Calculated properties

crystal & symmetry & case & method & remark & binding energy Eb (positive values indicate an attractive interaction) [eV] \\
\hline
Cu (copper) & Fm-3m & interstitial N paired with Ti substituting for Cu, supercell of 108 sites, pair distance 1.83 Å, 4 shared host neighbours, N with 5 neighbouring Cu & DFT (r2SCAN) & not checked against measurements & 1.474 \\